Compound, Case, Functional, Remark, Passivation reaction energy (negative if exothermic) exchanging atoms with orthorhombic S8 and N2 molecules (Fermi level at mid-gap of GaN) [eV]
an N dangling bond (backed by three Ga) with S in place of the N near the interface of Al2O3 on GaN(0001), "1.2 Å into the GaN from interface 2, the N face, (000-1), of GaN against Al2O3", r2SCAN, one site in one model; not checked against measurements, -1.63